Calculated properties

DFT-r2SCAN run on MnNiRbS3 (space group No. 11) finished: ΔEf = -0.91 eV/atom
r2SCAN+rVV10 run on SeI3 (space group No. 12) finished: ΔEf = -0.01 eV/atom